First-principles data

formula, case, method, remark, result
"bare cubic TaN(100), distorted", "Si atom (bonded to 2 H and 2 N, and to N of the surface) of intact adsorbed SiH2(NEt2)2, coverage 0.65 per nm²", PBEsol ΔSCF on r²SCAN+rVV10 geometries, "not checked against measurements; the thin slab distorts; the surface is metastable, as it has a lower form; the slab is probably too thin, so it may be 0.4 eV off", "core-level Si 2p3/2 binding-energy shift (relative to Si bonded to 2 H and 2 N in gaseous SiH2(NEt2)2, after adding the adsorbate-free surface's work function) -0.54 eV"
amorphous Ta2O5 surface at a coverage of 4.7 OH per nm², "Si atom (in Cl3Si; bonded to 3 Cl, and to O of the surface) of reacted SiCl4 (split into Cl3Si (on O) and Cl (with no bond to the surface)), at a coverage of 0.79/nm²", PBEsol ΔSCF on r²SCAN+rVV10 geometries, "not checked against measurements; one small patch, and a learned potential made the glass; the surface is metastable, as it has a lower form; other products may be lower", core-level Si 2p3/2 binding-energy shift (relative to Si bonded to 4 Cl in gaseous SiCl4) -2.65 eV
clean diamond(100)-(2×1) surface with symmetric dimers, "Si atom (in SiH3; bonded to 3 H, and to C of the surface) of reacted SiH4 (split into SiH3 (on C) and H (on C)), at a coverage of 0.99/nm²", HSE06 ΔSCF on r²SCAN+rVV10 geometries, not checked against measurements; other products may be lower, core-level Si 2p3/2 binding-energy shift (relative to Si bonded to 4 H in gaseous SiH4) -1.15 eV
bare W(110) surface, "Si atom (bonded to H, and to 3 W of the surface) of intact adsorbed SiH4, at a coverage of 0.88/nm²", PBEsol ΔSCF on r²SCAN+rVV10 geometries, "not checked against measurements; partly dissociated, with a bond stretched by over 18%; at best metastable, as a reacted form is lower", "core-level Si 2p3/2 binding-energy shift (relative to Si bonded to 4 H in gaseous SiH4, after adding the adsorbate-free surface's work function) -1.96 eV"
clean (0001) surface of β-Si3N4, "Si atom (in C6H18N3Si; bonded to H and 3 N, and to N of the surface) of reacted SiH(NMe2)3 (split into C6H18N3Si (on N and Si) and H (on N)), at a coverage of 0.67/nm²", PBEsol ΔSCF on r²SCAN+rVV10 geometries, "not checked against measurements; the surface is metastable, as it has a lower form; other products may be lower", core-level Si 2p3/2 binding-energy shift (relative to Si bonded to H and 3 N in gaseous SiH(NMe2)3) 1.21 eV
bare Co(0001) surface, "Si atom (in C3H9Si; bonded to 3 C, and to 3 Co of the surface) of the adsorbed product of the step SiHMe3 → SiMe3* + H*, at a coverage of 1.19/nm²", r²SCAN ΔSCF on r²SCAN+rVV10 geometries, not checked against measurements; the product may have lower forms, "core-level Si 2p3/2 binding-energy shift (relative to Si bonded to H and 3 C in gaseous SiHMe3, after adding the adsorbate-free surface's work function) -1.52 eV; initial-state part of the Si 2p3/2 shift (relative to Si bonded to H and 3 C in gaseous SiHMe3, after adding the adsorbate-free surface's work function) 1.35 eV; final-state (screening) part of the Si 2p3/2 shift (relative to Si bonded to H and 3 C in gaseous SiHMe3, after adding the adsorbate-free surface's work function) -2.87 eV"
"Ru(0001), with a quarter layer of O in hcp hollows (2×2)", "Si atom (bonded to H and 2 N, and to 2 Ru of the surface) of intact adsorbed SiH2(NEt2)2, coverage 0.57 per nm²", r²SCAN ΔSCF on r²SCAN+rVV10 geometries, "not checked against measurements; partly dissociated, with a bond stretched by over 18%; at best metastable, as a reacted form is lower; a bond of the surface opens", "core-level Si 2p3/2 binding-energy shift (relative to Si bonded to 2 H and 2 N in gaseous SiH2(NEt2)2, after adding the adsorbate-free surface's work function) -0.31 eV; initial-state part of the Si 2p3/2 shift (relative to Si bonded to 2 H and 2 N in gaseous SiH2(NEt2)2, after adding the adsorbate-free surface's work function) 2.41 eV; final-state (screening) part of the Si 2p3/2 shift (relative to Si bonded to 2 H and 2 N in gaseous SiH2(NEt2)2, after adding the adsorbate-free surface's work function) -2.72 eV"
hydroxylated (-111) face of monoclinic-phase HfO2 bearing 2.3 terminal and 2.3 bridging OH groups per square nanometer, "Si atom (bonded to 2 Cl, and to O of the surface) of intact adsorbed SiCl2, at a coverage of 0.76/nm²", r²SCAN ΔSCF on r²SCAN+rVV10 geometries, "not checked against measurements; at best metastable, as a reacted form is lower", core-level Si 2p3/2 binding-energy shift (relative to Si bonded to 2 Cl in gaseous SiCl2) -2.55 eV; initial-state part of the Si 2p3/2 shift (relative to Si bonded to 2 Cl in gaseous SiCl2) -1.18 eV; final-state (screening) part of the Si 2p3/2 shift (relative to Si bonded to 2 Cl in gaseous SiCl2) -1.37 eV
α-cristobalite SiO2(101) with 4.9 single silanols per nm², "Si atom (in H5N2Si; bonded to 2 H and N, and to O of the surface) of the adsorbed product of the step O-SiH3* + N2H4 → O-SiH2(NHNH2)* + H2 (earlier: SiH3(NiPr2) binds at O-H and loses NiPr2 as HNiPr2), coverage 0.61 per nm²", PBEsol ΔSCF on r²SCAN+rVV10 geometries, not checked against measurements; the product may have lower forms, core-level Si 2p3/2 binding-energy shift (relative to Si bonded to 3 H and N in gaseous SiH3(NiPr2)) 0.92 eV
H-terminated Ge(100)-(2×1) (one H per dimer atom), "Si atom (in Cl5Si2; bonded to 3 Cl and Si) of the adsorbed product of the step Ge-H* + Si2Cl6 → Ge-Si(SiCl3)Cl2* + HCl (SiCl3 = trichlorosilyl), at a coverage of 0.78/nm²", r²SCAN ΔSCF on r²SCAN+rVV10 geometries, not checked against measurements; the product may have lower forms, core-level Si 2p3/2 binding-energy shift (relative to Si bonded to 3 Cl and Si in gaseous Si2Cl6) -1.76 eV; initial-state part of the Si 2p3/2 shift (relative to Si bonded to 3 Cl and Si in gaseous Si2Cl6) -0.35 eV; final-state (screening) part of the Si 2p3/2 shift (relative to Si bonded to 3 Cl and Si in gaseous Si2Cl6) -1.41 eV
bare rutile-phase TiO2 (110) substrate, "Si atom (in Cl3Si; bonded to 3 Cl, and to O of the surface) of the adsorbed product of the step Si2Cl6 → SiCl3* + SiCl3* (SiCl3 = trichlorosilyl), at a coverage of 0.87/nm²", r²SCAN ΔSCF on r²SCAN+rVV10 geometries, not checked against measurements; the product may have lower forms, core-level Si 2p3/2 binding-energy shift (relative to Si bonded to 3 Cl and Si in gaseous Si2Cl6) -0.37 eV; initial-state part of the Si 2p3/2 shift (relative to Si bonded to 3 Cl and Si in gaseous Si2Cl6) 0.51 eV; final-state (screening) part of the Si 2p3/2 shift (relative to Si bonded to 3 Cl and Si in gaseous Si2Cl6) -0.88 eV
clean (010) surface of β-Ga2O3, "Si atom (in Cl4Si2; bonded to 2 Cl and Si, and to O of the surface; Si-Cl 2.05 to 2.09 Å, Si-Si 2.36 Å, Si-surface O 1.64 Å) of reacted Si2Cl6 (split into Cl4Si2 (on O) and 2 × Cl (on Ga)), at a coverage of 0.73/nm²", r²SCAN ΔSCF on r²SCAN+rVV10 geometries, "not checked against measurements; the surface is metastable, as it has a lower form; other products may be lower", core-level Si 2p3/2 binding-energy shift (relative to Si bonded to 3 Cl and Si in gaseous Si2Cl6) -1.44 eV; initial-state part of the Si 2p3/2 shift (relative to Si bonded to 3 Cl and Si in gaseous Si2Cl6) -0.54 eV; final-state (screening) part of the Si 2p3/2 shift (relative to Si bonded to 3 Cl and Si in gaseous Si2Cl6) -0.90 eV